compound	symmetry	theory	result
CaYCu2Si2	P-3m1, no. 164	r2SCAN	Y 4d electron count per atom (filled states) 2.0; Y 4d-band center vs. EF (occupied states) -2.46 eV; Cu 3d electron count per atom (filled states) 9.7; Cu 3d-band center vs. EF (occupied states) -3.28 eV; Si 3p electron count per atom (filled states) 3.7; Si 3p-band center vs. EF (occupied states) -2.13 eV
BiGaSe	P3m1, no. 156	r²SCAN+rVV10	Bi 6s electron count per atom (filled states) 1.9; Bi 6s-band center vs. EF (occupied states) -10.71 eV; Bi 6p electron count per atom (filled states) 3.0; Bi 6p-band center vs. EF (occupied states) -2.31 eV; Ga 4s electron count per atom (filled states) 1.1; Ga 4s-band center vs. EF (occupied states) -7.02 eV
Mg5Cu	P4/mmm, no. 123	r2SCAN	Cu 3d electron count per atom (filled states) 9.9; Cu 3d-band center vs. EF (occupied states) -3.25 eV
Rb2K3NaBr6	C2/m, no. 12	r²SCAN+rVV10	Rb 4p electron count per atom (filled states) 6.0; normalized first moment of the occupied Rb 4p projected density of states about the VBM -8.66 eV; K 3p electron count per atom (filled states) 6.0; normalized first moment of the occupied K 3p projected density of states about the VBM -11.51 eV; Br 4p electron count per atom (filled states) 5.8; normalized first moment of the occupied Br 4p projected density of states about the VBM -0.53 eV
CuGa2Al6	Immm, no. 71	r2SCAN	Al 3p electron count per atom (filled states) 2.0; Al 3p-band center vs. EF (occupied states) -4.33 eV
Tl3BO3	P63/m, no. 176	r2SCAN	Tl 6s electron count per atom (filled states) 1.6; normalized first moment of the occupied Tl 6s projected density of states about the VBM -4.04 eV; Tl 6p electron count per atom (filled states) 0.8; normalized first moment of the occupied Tl 6p projected density of states about the VBM -3.48 eV; B 2p electron count per atom (filled states) 1.1; normalized first moment of the occupied B 2p projected density of states about the VBM -5.14 eV
ordered Ga0.5Al1.5O3	P-1, no. 2	r2SCAN	O 2p electron count per atom (filled states) 5.1; normalized first moment of the occupied O 2p projected density of states about the VBM -2.83 eV
ZnGa4Al4	I4/mmm, no. 139	r2SCAN	Al 3p electron count per atom (filled states) 2.1; Al 3p-band center vs. EF (occupied states) -4.71 eV
ThAu2Ge2	I4/mmm, no. 139	r2SCAN	Th 6d electron count per atom (filled states) 2.7; Th 6d-band center vs. EF (occupied states) -3.33 eV; Th 5f electron count per atom (filled states) 0.6; Th 5f-band center vs. EF (occupied states) -1.84 eV; Au 5d electron count per atom (filled states) 9.6; Au 5d-band center vs. EF (occupied states) -5.71 eV
GdMgB5O10	P21/c, no. 14	r2SCAN	O 2p electron count per atom (filled states) 4.9; normalized first moment of the occupied O 2p projected density of states about the VBM -2.93 eV
UPd2Si2	I4/mmm, no. 139	r2SCAN	U 6d electron count per atom (filled states) 2.7; U 6d-band center vs. EF (occupied states) -2.97 eV; U 5f electron count per atom (filled states) 2.9; U 5f-band center vs. EF (occupied states) -0.46 eV; Pd 4d electron count per atom (filled states) 9.2; Pd 4d-band center vs. EF (occupied states) -3.80 eV
Hf2NbBi	P4/mmm, no. 123	r2SCAN	Bi 6p electron count per atom (filled states) 3.5; Bi 6p-band center vs. EF (occupied states) -3.73 eV